Q: What does HISS give for an O vacancy in the interfacial region between an amorphous Al<sub>2</sub>O<sub>3</sub> film and the ZnO(11-20) substrate (at a depth of 4.2 Å in amorphous Al<sub>2</sub>O<sub>3</sub> from interface 2, 3-fold coordinated by Al) (remark: one site in one model; not converged with the cell's size; a lower structure may be missing; the same calculation in HSE06 missed its lab check)?
A: The defect effective U parameter centered on charge state +1 is -2.83 eV.